Calculated properties

1. NaCd4P3 in P4/mmm, temperature: 300: PET-OMAD, anharmonic (SCPH), static frequency at 300 K (on a structure that the potential relaxed and DFT didn't) static ω(Γ) of the lowest optical branch at T = 300 K (SCPH, MLIP) 40 cm-1
2. orthorhombic BaLiI₃ in Cmcm, #63, temperature: 300: PET-OMAD, anharmonic (SCPH), static frequency at 300 K (on a structure that the potential relaxed and DFT didn't) static ω(Γ) of the lowest optical branch at T = 300 K (SCPH, MLIP) 37 cm-1
3. tetragonal ThAsF in P4/nmm, #129, temperature: 300: PET-OMat, anharmonic (SCPH), static frequency at 300 K, on a structure that the potential relaxed and DFT didn't static ω(Γ) of the lowest optical branch at T = 300 K (SCPH, MLIP) 52 cm-1
4. hexagonal Na₃As in P6₃/mmc, #194, temperature: 300: PET-OMAD, anharmonic (SCPH), static frequency at 300 K (on a structure that the potential relaxed and DFT didn't) static ω(Γ) of the lowest optical branch at T = 300 K (SCPH, MLIP) 58 cm-1
5. cubic PdBaH₃ in Pm3̄m, #221, temperature: 300: PET-OMAD, anharmonic (SCPH), static frequency at 300 K, on a structure that the potential relaxed and DFT didn't static ω(Γ) of the lowest optical branch at T = 300 K (SCPH, MLIP) 110 cm-1
6. cubic RbGeBr₃, temperature: 300: PET-OMAD, anharmonic (SCPH), static frequency at 300 K (on a structure that the potential relaxed and DFT didn't) static ω(Γ) of the lowest optical branch at T = 300 K (SCPH, MLIP) 31 cm-1
7. rhombohedral NiNaRbF₆ in R3m, #160, temperature: 300: PET-OMat, anharmonic (SCPH), static frequency at 300 K (on a structure that the potential relaxed and DFT didn't) static ω(Γ) of the lowest optical branch at T = 300 K (SCPH, MLIP) -5 cm-1
8. rhombohedral PbAgI₃ in R3c, #161, temperature: 300: PET-OMAD, anharmonic (SCPH), static frequency at 300 K (on a structure that the potential relaxed and DFT didn't) static ω(Γ) of the lowest optical branch at T = 300 K (SCPH, MLIP) 20 cm-1